Simulation summary

Calculations on Co<sub>2</sub>O<sub>2</sub>(SO<sub>4</sub>)·3H<sub>2</sub>O in C2/c with r²SCAN+rVV10 yield a mass per unit volume of 3.38 g/cm³ and a cohesion energy of 4.13 eV atom⁻¹.

Calculations on Ba<sub>2</sub>PbGeO<sub>6</sub> in Fm-3m (NM calculation) with PBE yield a mass per unit volume of 7.55 g/cm³, a cohesion energy of 4.79 eV atom⁻¹ and a N(E<sub>F</sub>) of 0.16 per eV per atom.